Calculated properties

formula & space group & system & method & remark & result \\
\hline
hydroxylated w-ZnO(0001) with a bridging OH coverage of 5.6 nm⁻² & - & surface Zn atom (bonded to 3 O, and to O of the adsorbate; 1.2 Å below the adsorbate-free surface's top heavy atom; one of 2 alike) beside intact adsorbed HCOOH, surface coverage 0.92 nm⁻² & r2SCAN on r2SCAN+rVV10 geometries & the slab has an unscreened polarization field; at best metastable, as a reacted form is lower; a bond of the surface opens & Bader charge of Zn (ground state) 1.31 e; Bader charge of Zn (with the core hole, counting its charge) 1.90 e; range of the initial-state Zn 2p3/2 shifts over the like atoms (highest less lowest) 0.30 eV \\
dinickel silicide & Pnma & interstitial Zn diffusion, lattice constants ordered as b < a < c & r2SCAN & - & Bader charge of Zn (at the transition state) 0.07 e; magnetic moment of Zn (at the transition state) 0 μB; relaxation volume (at the transition state) 20.9 Å³; shortest Zn-Ni distance (at the transition state) 2.14 Å; shortest Zn-Si distance (at the transition state) 2.18 Å \\
zirconium disilicide & Cmcm & Zn interstitial & r2SCAN & - & Bader charge of Zn -0.40 e; magnetic moment of Zn 0 μB; relaxation volume 15.4 Å³; shortest Zn-Si distance 2.31 Å; shortest Zn-Zr distance 2.90 Å \\
gallium nitride & - & vacancy on the N sublattice neighboring Zn substituting for Ga, charge 0, atom: Zn with 3 N at 1.97 Å, part of the defect & r2SCAN & the vacancy's electrons may be shared out unevenly & Bader charge of Zn (ground state) 0.97 e \\
an extra Zn atom in amorphous Zn2SiO4 & - & charge +2, mean over cells & r2SCAN & a learned potential made the glass & Bader charge of Zn (at the transition state of migration) 1.37 e; net spin moment (at the transition state of migration) 0.0 μB; distance from Zn to its nearest atom (at the transition state of migration) 1.91 Å; strain energy of the glass (at the transition state of migration) 3.92 eV \\